compound & system & method & remark & work function Φ [eV] \\
\hline
SnMoSe4 & sheet, +2.4% uniaxial strain in its plane, at right angles to a shortest lattice vector, other dimensions held & GGA-PBE & - & 5.33 \\
GeSb$_2$S$_4$ & ultrathin sheet, lattice parameters set to GeSb$_2$Se$_4$ values & MS2 & doubtful & 5.29 \\
CdFeBr4 & sheet, on the lattice of MnFeBr4 & GGA-PBEsol & - & 5.10 \\
Cd$_2$PCl & ultrathin sheet, +0.8% in-plane uniaxial strain perpendicular to the shortest lattice vector & GGA-PBE & doubtful & 4.58 \\
TaMoSe$_4$ & ultrathin sheet & GGA-PBE & - & 5.41 \\
InCr$_2$FeO$_4$Cl$_4$ & ultrathin sheet & GGA-PBEsol & not the ground state & 5.98 \\
HfVSe2Te2 & sheet & DFT-LDA & doubtful & 5.35 \\
TaMoSe$_3$Te & ultrathin sheet, in-plane strain: -1%, biaxial & r²SCAN & doubtful & 5.53 \\